Calculated properties

HSE12 run on actinium oxybromide (AcOBr) in P4/nmm, (100) face, 8.5 Å thick film finished: calculated smallest direct gap = 5.293 eV
rVV10 run on Ag14GaSn in Amm2, neutral Ag vacancy (V(Ag)) (site 1 of 7), 32-atom supercell, referenced to the pure elements (remark: doubtful: it includes the strain energy of another functional's geometry) finished: formation energy = 0.7 eV
HSE run on vanadium diboride (VB2), (10-11)-oriented slab, ~8 Å thick finished: calculated band gap = 0.0 eV
PET-OMat-S (machine-learned potential) run on Ca2RhAl3 in P63/mmc finished: formation energy = -0.6 eV/atom